Computed values

compound, space group, case, functional, remark, density of states within about 0.4 eV of the Fermi level [states/eV per atom]
TaW3Se8, No. 44, -, GFN1-xTB (tight binding), -, 0.443
L12 Pt3Ag, Pm-3m, "Be substituting for Ag, 1 in 8", DFT (r2SCAN), -, 0.771
HfRhAl, No. 62, -, r2SCAN-L, -, 0.490
Au5Cu, P-62m, "Ag substituting for Au (next to 9 Au and 3 Cu), 1 in 30", DFT (PBEsol), -, 0.339
Pd3AgCu2, P4/mmm, "neutral H interstitial, 24-atom cell", rev-vdW-DF2, -, 0.890
cubic BaMoO3, -, "K replacing Ba (K_Ba), doped with 12.5% potassium", MVS, doubtful, 0.363
Y8GaAl2, No. 2, -, rev-vdW-DF2, -, 1.083
Sc3Pd2Zn7, C2/m, -, hybrid DFT (HSE06), -, 0.528